crystal  space group  system  method  remark  result
CsPSSe2  Immm  +1.6% uniaxial strain along [100], other dimensions held  PBEsol  -  frequency of the lowest Γ-point optical mode (negative values denote imaginary frequencies) 27.55 cm⁻¹
LiSnAs  R-3m  -  SOGGA  -  frequency of the lowest Γ-point optical mode (negative values denote imaginary frequencies) 65.52 cm⁻¹
Cd3Hg2Zn3S8  P3m1  at 4.5 GPa  PBEsol  -  frequency of the lowest Γ-point optical mode (negative values denote imaginary frequencies) 11.99 cm⁻¹
Mg2InN  R-3m  -  PBEsol  -  frequency of the lowest Γ-point optical mode (negative values denote imaginary frequencies) 44.87 cm⁻¹
Pt4Pd3Al  I4/mmm  -  SevenNet-0 (machine-learned potential)  -  frequency of the lowest Γ-point optical mode (negative values denote imaginary frequencies) 54.64 cm⁻¹
NaCu2VSe4  P-42m  -  PET-OMAD-S (machine-learned potential)  -  frequency of the lowest Γ-point optical mode (negative values denote imaginary frequencies) 56.43 cm⁻¹
LiTlO  R-3m  -  rev-vdW-DF2  -  frequency of the lowest Γ-point optical mode (negative values denote imaginary frequencies) 35.51 cm⁻¹; orientation-averaged phonon thermal conductivity at 300 K 2.711 W/m·K; κL (⊥ c, 300 K) 3.458 W/m·K; lattice thermal conductivity in the c direction at 300 K 1.215 W/m·K; mean κ_lat of the monoisotopic crystal at T = 300 K 2.719 W/m·K
GeSn2S5Se  P3m1  -  rVV10  -  frequency of the lowest Γ-point optical mode (negative values denote imaginary frequencies) 23.57 cm⁻¹
rock-salt CdS  Fm-3m  -0.5% biaxial strain in the (110) plane  MACE-MPA-0 (machine-learned potential)  -  frequency of the lowest Γ-point optical mode (negative values denote imaginary frequencies) 121.6 cm⁻¹
In3Al3NP5  P3m1  -  PET-OMat-S (machine-learned potential)  -  frequency of the lowest Γ-point optical mode (negative values denote imaginary frequencies) 38.10 cm⁻¹
lithium niobite (LiNbO2)  -  -1% biaxial strain in the (10-10) plane  r²SCAN  -  frequency of the lowest Γ-point optical mode (negative values denote imaginary frequencies) 75.00 cm⁻¹; average electronic part of the relative permittivity 8.288; directionally averaged long-wavelength refractive index 2.879
Ca2AuCu  P4/mmm  -  MACE-MPA-0 (machine-learned potential)  -  frequency of the lowest Γ-point optical mode (negative values denote imaginary frequencies) 35.94 cm⁻¹
Ag3Ga  Pm-3m  -1.6% biaxial strain in the (111) plane  r²SCAN  -  frequency of the lowest Γ-point optical mode (negative values denote imaginary frequencies) 82.23 cm⁻¹
Li2TeI6  R-3  -  r²SCAN+D3(BJ)  -  frequency of the lowest Γ-point optical mode (negative values denote imaginary frequencies) 51.85 cm⁻¹
AuZnIn  F-43m  -  PET-OMAD-S (machine-learned potential)  -  frequency of the lowest Γ-point optical mode (negative values denote imaginary frequencies) 115.6 cm⁻¹
AuGa5Te8  P-42m  -  r²SCAN  -  frequency of the lowest Γ-point optical mode (negative values denote imaginary frequencies) 29.02 cm⁻¹; orientation-averaged phonon thermal conductivity at 300 K 1.472 W/m·K; κL (⊥ c, 300 K) 1.795 W/m·K
Rh2AgIn3  P4/mmm  -  SevenNet-l3i5 (machine-learned potential)  -  frequency of the lowest Γ-point optical mode (negative values denote imaginary frequencies) 39.09 cm⁻¹
As4Se5  P21/m  at 6 GPa  rVV10  -  frequency of the lowest Γ-point optical mode (negative values denote imaginary frequencies) 13.37 cm⁻¹
InGa3PAs3  R3m  +1% uniaxial strain along [1-100]  PBEsol  -  frequency of the lowest Γ-point optical mode (negative values denote imaginary frequencies) 40.53 cm⁻¹
HfZrCoNi  Amm2  -2% biaxial strain in the (001) plane  r²SCAN  -  frequency of the lowest Γ-point optical mode (negative values denote imaginary frequencies) 104.8 cm⁻¹
Al4Ge  I4/m  -  r²SCAN  -  frequency of the lowest Γ-point optical mode (negative values denote imaginary frequencies) 122.4 cm⁻¹
BeCd3S2Se2  R3m  on the lattice of BeZn3S2Se2  r²SCAN  -  frequency of the lowest Γ-point optical mode (negative values denote imaginary frequencies) -42.79 cm⁻¹; average electronic part of the relative permittivity 5.923; directionally averaged long-wavelength refractive index 2.434
InGa6Sb7  R3m  -  PBEsol  -  frequency of the lowest Γ-point optical mode (negative values denote imaginary frequencies) 24.08 cm⁻¹; orientation-averaged phonon thermal conductivity at 300 K 12.67 W/m·K; κL (⊥ c, 300 K) 13.83 W/m·K; lattice thermal conductivity in the c direction at 300 K 10.34 W/m·K; mean κ_lat of the monoisotopic crystal at T = 300 K 12.86 W/m·K
K2BaTa2O7  I4/mmm  -  HSE06  -  frequency of the lowest Γ-point optical mode (negative values denote imaginary frequencies) 69.84 cm⁻¹
Hf2Cr3Mn  R-3m  +3.6% uniaxial strain along [11-20], other dimensions held  HSE06  -  frequency of the lowest Γ-point optical mode (negative values denote imaginary frequencies) 149.6 cm⁻¹
ZrMoSe3Te  P3m1  at 4 GPa  rVV10  -  frequency of the lowest Γ-point optical mode (negative values denote imaginary frequencies) 27.32 cm⁻¹
Mg2Zn2S3Te  R3m  +0.75% biaxial strain in the (0001) plane  r²SCAN  -  frequency of the lowest Γ-point optical mode (negative values denote imaginary frequencies) 35.39 cm⁻¹
zinc-blende Si0.5Ge0.5  F-43m  +1.2% biaxial strain in the (111) plane  PBEsol  -  frequency of the lowest Γ-point optical mode (negative values denote imaginary frequencies) 396.9 cm⁻¹; orientation-averaged phonon thermal conductivity at 300 K 104.9 W/m·K; κL (⊥ c, 300 K) 105.1 W/m·K; lattice thermal conductivity in the c direction at 300 K 104.6 W/m·K; mean κ_lat of the monoisotopic crystal at T = 300 K 147.6 W/m·K
Mg2ZnS3  Cc  -  PET-OMat-S (machine-learned potential)  -  frequency of the lowest Γ-point optical mode (negative values denote imaginary frequencies) 74.56 cm⁻¹
Ga3AlAsSb3  Pmm2  +2.4% biaxial strain in the (100) plane  r²SCAN  -  frequency of the lowest Γ-point optical mode (negative values denote imaginary frequencies) 57.94 cm⁻¹
ZrSe5  Cmcm  -0.8% uniaxial strain along [001]  r²SCAN+D3(BJ)  doubtful  frequency of the lowest Γ-point optical mode (negative values denote imaginary frequencies) -59.14 cm⁻¹
CaMnSi2O6  R-3  -3% uniaxial strain along [11-20], other dimensions held  PBEsol  -  frequency of the lowest Γ-point optical mode (negative values denote imaginary frequencies) 84.94 cm⁻¹